DFT results

r2SCAN+rVV10 gives CH4 on zinc-blende ZnS(110) with one H2S per top Zn, two thirds molecular and one third as SH + H (coverage 0.82 × 10¹⁴ cm⁻², molecular state) a minimum nonbonded H(ads)···S(surf) distance of 3.10 angstrom and a largest C-H bond length change upon adsorption of 0.003 angstrom.